| Formula | Symmetry | Case | Functional | Remark | Result |
|---|---|---|---|---|---|
| wurtzite AlN | - | Ca_Al–Zn_Al, ground-state structure at each charge state q | DD-r2SCAN | the spin is unsure; not checked against measurements | relaxation volume (charge +1, Fermi level at the valence band top) 15.9 Å³; relaxation volume (charge +1, Fermi level at the conduction band bottom) 22.9 Å³; slope of the formation energy with tensile biaxial strain in the (001) plane (charge +1, Fermi level at the valence band top) -295 meV/%; slope of the formation energy with tensile strain under uniaxial stress along [100] (charge +1, Fermi level at the valence band top, minimum over orientations) -105 meV/%; slope of the formation energy with tensile strain under uniaxial stress along [100] (charge +1, Fermi level at the valence band top, maximum over orientations) -104 meV/% |
| ordered Hf0.5Zr0.5O2 | Pc | V_O–V_O, on the O site with 2 Hf + 2 Zr neighbours at a mean 2.19 Å and the O site with 2 Hf + 2 Zr neighbours at a mean 2.19 Å, net spin 1 μB at charge +1 and 0 μB at charge 0, metastable configuration at charge +1 | DD-r2SCAN | the host also self-traps holes; such values missed their lab check | emission width at 0 K (hole capture at charge 0) 0.43 eV |
| boron incorporated interstitially at the coincidence phase boundary between (110)-oriented tetragonal MoSi2 and Si-terminated, (111)-oriented cubic (3C) SiC | - | 1 solute per 0.71 nm², 4:9 surface unit cell match, twist angle 0.1°, SiC strain -2% and -2.3% | RPBE | not checked against measurements; an idealized interface, with no sites tried inside the SiC | segregation energy from an interstitial site in bulk MoSi2 (negative if bound) (most stable site) -1.38 eV |
| BN | F-43m | C on N's site next to Mg on B's site, charge +1, spin 1/2, about C1 symmetry, nucleus: N with 3 B at 1.52 to 1.53 Å and 1 Mg at 1.93 Å, with the most spin | DFT-HSE06 | probably depends on the cell's size | isotropic ¹⁴N hyperfine coupling a 16.0 MHz; axial ¹⁴N hyperfine coupling b (A∥ = a + 2b) 21.7 MHz; quadrupole coupling eQVzz/h of ¹⁴N 0.87 MHz; field-gradient asymmetry η 0.27; net spin on the atom (in its Voronoi cell) 0.382 electrons; net s spin on the atom (in its PAW sphere) 0.011 electrons |
| CH2C(C)NH2 on the Co/Si-terminated (110) surface of CoSi2 | - | - | RPBE//rev-vdW-DF2 | the same calculation in rev-vdW-DF2 missed its lab check | formation energy (against CH4(g), NH3(g) and H2(g)) 5.01 eV |
| atomic H adsorbed on Ru(10-15) precovered with 1.8 dmbd per nm² | - | 1.69 nm² cell, dmbd: 2,3-dimethylbutadiene | RPBE//rev-vdW-DF2 | the same calculation in rev-vdW-DF2 missed its lab check on clean surfaces | formation energy (against H2(g)) -0.51 eV |
| α-cristobalite SiO2(101) surface, reconstructed and NH2-decorated, after 0.6 HF/nm² have adsorbed | - | in-plane supercell area: 1.63 nm2 | r2SCAN+rVV10 | the surface is metastable, as it has a lower form | mean Bader charge (added H bonded to 1 N) 0.34 e; mean H-N bond length (added H bonded to 1 N) 1.013 Å |
| diamond cubic Si | Fd-3m | Pt_Si–C_i, overall spin moment 0 μB when the defect charge is 0, 1 μB when it is -1, metastable arrangement when it is 0 | HISS | the same atoms are lower as another defect; a lower electronic state was found; such values missed their lab check | relaxation energy (charge 0, from the geometry of charge -1) 0.41 eV; Huang Rhys factor (charge 0, from the geometry of charge -1) 18; effective phonon energy (charge 0, along the 0/-1 configuration coordinate) 22 meV; relaxation energy (charge -1, from the geometry of charge 0) 0.48 eV; Huang Rhys factor (charge -1, from the geometry of charge 0) 21; effective phonon energy (charge -1, along the 0/-1 configuration coordinate) 23 meV |